Simulation summary

the gas-phase reaction Al(CH2CHCH2)(N(CH3)2)2 → AlH(CH2CHCH2)(N(CH3)2) + CH3NCH2 | r2SCAN+rVV10//PBE0-D3(BJ) (remark: the same calculation in ωB97M-V missed its lab check on main-group barriers; the saddle lies below the separated products) | activation enthalpy of an individual reaction step at 298 K: 153.1 kJ/mol
gas-phase reaction InCl2(OtBu) → InCl2(OH) + Me2C=CH2 | ωB97M-V//PBE0-D3(BJ) (remark: not checked against measurements) | single-step barrier height in enthalpy at 298 K: 233.6 kJ/mol | ΔG‡ (298 K, 1 bar), one step: 228 kJ/mol | ΔG‡ (500 K, 1 bar), one step: 225 kJ/mol | ΔG‡ (700 K, 1 bar), one step: 222 kJ/mol
gas-phase reaction Si(OH)(OtBu)3 + NH3 → Si(NH2)(OH)(OtBu)2 + tBuOH | r2SCAN-D4//PBE0-D3(BJ) (remark: not checked against measurements; the barrier from the reactants' complex may be much higher) | one-step barrier height in enthalpy at 298 K with respect to the free reactants: 119.1 kJ/mol
gas-phase reaction Hf(N(CH3)2)4 → HfH(N(CH3)2)3 + CH3NCH2 | RPBE//PBE0-D3(BJ) (remark: the same calculation in ωB97M-V missed its lab check on main-group barriers) | activation enthalpy of an individual reaction step at 298 K: 180.7 kJ/mol